crystal; system; functional; remark; result
Mn_4/SiO₂(101) (α-cristobalite, 2.4 OSiMe3 nm⁻², 2.4 OH nm⁻²); lowest flat-lying form; r2SCAN+rVV10; "the flat form may be barely stable, or a saddle; the flat form isn't level"; "shortest Mn-Mn distance within the cluster 2.73 Å; shortest distance to a surface H atom 2.71 Å; net Bader charge on the cluster 0.14 e; net Hirshfeld spin moment on the cluster 9.8 μB; adhesion energy against the free cluster frozen in this shape (positive if bound) 0.46 eV"
a 6-atom Mn cluster on β-Si3N4(10-10) with 4.5 NH2 and 4.5 NH per nm²; lowest flat-lying form; r2SCAN+rVV10; the flat form isn't level; "shortest Mn-Mn distance within the cluster 2.54 Å; shortest distance to a surface N atom 2.15 Å; net Bader charge on the cluster 0.23 e; net Hirshfeld spin moment on the cluster 0.2 μB; adhesion energy against the free cluster frozen in this shape (positive if bound) 2.72 eV"
adsorbed Mn cluster of size n = 4 on Pt(111); lowest heaped or upright form; r2SCAN+rVV10; -; "shortest Mn-Mn distance within the cluster 2.67 Å; shortest distance to a surface Pt atom 2.48 Å; net Bader charge on the cluster 2.19 e; net Hirshfeld spin moment on the cluster 9.6 μB; adhesion energy against the free cluster frozen in this shape (positive if bound) 10.62 eV"
a 4-atom Mn cluster on bare RuO2(110); lowest flat-lying form; PBEsol; the slab's magnetism may be an artefact; "shortest Mn-Mn distance within the cluster 2.96 Å; shortest distance to a surface O atom 1.89 Å; net Bader charge on the cluster 4.03 e; net Hirshfeld spin moment on the cluster 0.0 μB; adhesion energy against the free cluster frozen in this shape (positive if bound) 13.30 eV"